Calculations on a defect pair of the S vacancy and the S vacancy (V_S–V_S) in zinc-blende ZnS (charge +2, atom: S with 4 Zn at 2.26 to 2.42 Å, 3.8 Å from the defect) with HSE06 ΔSCF on r²SCAN geometries (remark: such values missed their lab check, which had only other elements) yield a S 2p BE shift vs. pristine crystal of 1.08 eV.